Calculations on orthorhombic Nb₃V₃Fe₂ [Fmmm] (50% unlike-species pairs, Fmmm ordering) with DFT-PBEsol yield a formation energy from the elements of -0.02 eV atom⁻¹. Calculations on tetragonal Nb₈Au [I4/mmm] (+2% biaxial (001) strain at constant perpendicular cell length) with PET-OMAD-S (machine-learned potential) yield a strain energy of 14.23 meV per atom and an avg. in-plane stress (+ = tension) of 6.256 GPa.